First-principles data

Q: What does MACE-MPA-0 (machine-learned potential) give for BaSnTi2O6 (Pmm2, orthorhombic)?
A: The frequency of the lowest Γ-point optical mode (negative values denote imaginary frequencies) is 86.88 cm^-1.

Q: What does GFN1-xTB (tight binding) give for a two-dimensional (2D) nanosheet of ZrSSe?
A: The frequency of the lowest Γ-point optical mode (negative values denote imaginary frequencies) is 120.8 cm^-1.

Q: What does PET-MAD-S 1.6 (machine-learned potential) give for a two-dimensional (2D) nanosheet of PbSnO2?
A: The frequency of the lowest Γ-point optical mode (negative values denote imaginary frequencies) is 96.88 cm^-1.

Q: What does PET-OMat-S (machine-learned potential) give for B2 argentous fluoride (under biaxial strain of -2% in the (001) plane)?
A: The frequency of the lowest Γ-point optical mode (negative values denote imaginary frequencies) is 131.2 cm^-1.

Task: estimate the PET-OMAD-S+D3(BJ) (machine-learned potential) result for MgCd5S6 (P3m1, trigonal) (keeping the MgCd5Se6 lattice).
Answer: frequency of the lowest Γ-point optical mode (negative values denote imaginary frequencies) 28.41 cm^-1

Q: What does DFT-LDA give for LiI (lithium iodide) (I4/mmm, tetragonal)?
A: The frequency of the lowest Γ-point optical mode (negative values denote imaginary frequencies) is 44.85 cm^-1.

Task: estimate the GGA-PBEsol result for YSc2N3 (Immm).
Answer: frequency of the lowest Γ-point optical mode (negative values denote imaginary frequencies) 148.7 cm^-1

Task: estimate the MACE-MPA-0 (machine-learned potential) result for Pb2BiAsO6 (P4/mmm, tetragonal).
Answer: frequency of the lowest Γ-point optical mode (negative values denote imaginary frequencies) -309.8 cm^-1

Q: What does GGA-PBE give for a two-dimensional (2D) nanosheet of GeS (germanium(II) sulfide) (+0.5% in-plane biaxial strain)?
A: The frequency of the lowest Γ-point optical mode (negative values denote imaginary frequencies) is 87.64 cm^-1.

Q: What does GGA-PBEsol give for ordered Hf0.5Zr0.5O2 (Cmmm, orthorhombic)?
A: The frequency of the lowest Γ-point optical mode (negative values denote imaginary frequencies) is 108.0 cm^-1.

Q: What does PET-MAD-S 1.6 (machine-learned potential) give for In2TeS (Fmmm)?
A: The frequency of the lowest Γ-point optical mode (negative values denote imaginary frequencies) is -44.08 cm^-1.

Q: What does PBE+D3(BJ) give for WMoS3Se (Cm, monoclinic) (shear strain of +2.25% between the [001] and [010] directions)?
A: The frequency of the lowest Γ-point optical mode (negative values denote imaginary frequencies) is 133.9 cm^-1.

Task: estimate the MACE-MPA-0 (machine-learned potential) result for Co3Cu3Sb2 (P-4m2, tetragonal).
Answer: frequency of the lowest Γ-point optical mode (negative values denote imaginary frequencies) 85.74 cm^-1

Q: What does GGA-PBE give for YAgO2 (P63/mmc) (+2.4% biaxial strain in the (0001) plane)?
A: The frequency of the lowest Γ-point optical mode (negative values denote imaginary frequencies) is 31.45 cm^-1, the average electronic part of the relative permittivity is 4.856, the static refractive index n(0) averaged over directions is 2.204 and the birefringence n∥ − n⊥ relative to the optic axis is -0.057.

Task: estimate the PBE+D3(BJ) result for ordered WSe0.5Te1.5 (P3m1, trigonal) (under biaxial strain of -2.4% in the (0001) plane).
Answer: frequency of the lowest Γ-point optical mode (negative values denote imaginary frequencies) 29.13 cm^-1

Task: estimate the SevenNet-l3i5 (machine-learned potential) result for Ba3TaTi2O9 (P4/mmm, tetragonal).
Answer: frequency of the lowest Γ-point optical mode (negative values denote imaginary frequencies) 61.17 cm^-1